a free-standing (101) film of 6 cation layers cut from rutile (P42/mnm) TiO2, bare; r2SCAN+rVV10 (remark: not checked against measurements; these methods wrongly put other TiO2 phases below rutile); relative energy with respect to the bulk rutile phase (P42/mnm): 380.2 meV per cation
atomic H adsorbed on fluorinated wurtzite ZnO(0001), with 5.6 bridging F per nm², coverage 0.92 per nm²; rev-vdW-DF2//r2SCAN+rVV10 (remark: not checked against measurements; a self-trapped state could be lower; the gap nearly closes, so it's sensitive to the cell and method; the slab has an unscreened polarization field; a bond of the surface opens); ΔE_ads (negative means binding): -2.48 eV; energy of adsorption from half an isolated H₂ molecule: -0.05 eV